Calculated properties

rhombohedral Cs3 Rb1 S8 Sc4 (space group R3m, no. 160)
functional: MACE-MPA-0 (machine-learned potential)
formation energy: -1.67 eV per atom

trigonal Mo1 Se3 Te1 Ti1 (space group P3m1, no. 156), neutral antisite Te on the Ti sublattice, supercell size: 24 atoms
functional: HSE12s
density of states within about 0.4 eV of the Fermi level: 0.156 states/eV per atom

SnGe3Se8 (space group C2)
functional: LDA
hole mass (harmonic mean over directions): 0.461 m_e

HfNbAg, (100) film, about 8 Å thick, with Li for the outermost Ag
functional: vdW-DF-cx
work function: 2.81 eV